| formula | symmetry | system | functional | remark | surface energy [J/m2] |
|---|---|---|---|---|---|
| monoclinic Ca2AlSbO6(11-2) surface | #14 | - | r2SCAN | - | 1.60 |
| hexagonal KLiBa2Ir2O9(10-10) surface | #194 | - | r2SCAN | - | 0.56 |
| orthorhombic BONH2(120) surface | #19 | - | r2SCAN+rVV10 | - | 0.22 |
| rhombohedral Ni4O3(O2) | #166 | (01-18) facet | r2SCAN+U | - | 1.08 |
| monoclinic BaPbLa2Ga2O8(110) surface | #4 | - | r2SCAN | - | 0.88 |
| orthorhombic Rb3CuO2F2(105) surface | #71 | - | r2SCAN+rVV10 | - | 0.40 |
| orthorhombic HfWRe2N6(102) surface | #20 | - | r2SCAN | - | 2.51 |
| orthorhombic Y2Bi12O14(TeO3)4Te2S(100) surface | #42 | - | r2SCAN+rVV10 | - | 0.25 |
| Sb2Se2S | Pnma | (201) surface | r2SCAN+rVV10 | - | 0.27 |
| Mg6Au3Sn | P4/mmm | (110) surface | PBEsol | - | 0.80 |
| tetragonal YPt2Be2(103) surface | #139 | - | LDA | - | 1.96 |
| Na2LiTaNb2O6 | P63/mmc | (10-10) surface | r2SCAN | - | 1.69 |
| Fe5CoB2 | Amm2 | (110) surface | r2SCAN | - | 2.55 |
| orthorhombic YTcB2(100) surface | #62 | - | r2SCAN | - | 2.37 |
| SiP4Se2 | P-1 | (101) surface | r2SCAN+rVV10 | - | 0.57 |
| rhombohedral RbZn2InO4(11-20) surface | #166 | - | r2SCAN | - | 0.83 |
| Th3SnO8 | P2/c | (111) surface | r2SCAN | - | 1.18 |
| ReAsSe | Pmn21 | (110) surface | r2SCAN+rVV10 | - | 1.35 |
| hexagonal BeWN2(10-13) surface | #186 | - | r2SCAN | may be polar | 2.94 |
| orthorhombic Co7ZnB4(010) surface | #38 | - | r2SCAN | - | 2.41 |
| BaSbTe3 | P21/c | (11-2) surface | r2SCAN | perhaps lowered by a distortion | 0.18 |
| hexagonal Rh3InBi2(10-11) surface | #187 | - | r2SCAN+rVV10 | perhaps lowered by a distortion | 1.36 |
| Ag3VSe4 | P-43m | (100) surface | r2SCAN | may be polar | 0.39 |
| rhombohedral Na4CoGa3O8(01-12) surface | #166 | spin-paired calculation | r2SCAN+rVV10 | - | 0.97 |
| tetragonal AgAlSi2As4(110) surface | #82 | - | r2SCAN | may be polar | 0.69 |
| tetragonal CuMn3N4(001) surface | #139 | - | r2SCAN | - | 0.83 |
| NiAlSi | P4/nmm | (201) surface, no spin | r2SCAN | - | 1.67 |
| orthorhombic Pt2TiO6(100) surface | #60 | - | r2SCAN+U | - | 1.50 |
| monoclinic Sn3Ge5Si2O20(031) surface | #3 | - | r2SCAN | - | 1.34 |
| cubic MgPdAs(311) surface | #216 | - | PBEsol | - | 1.01 |
| InGa3Se4 | Pnma | (101) surface, another cut | r2SCAN+rVV10 | - | 0.44 |
| triclinic Cs6Ta5ReOCl4F30(010) surface | #1 | same orientation, cut at a different position | r2SCAN+rVV10 | - | 0.13 |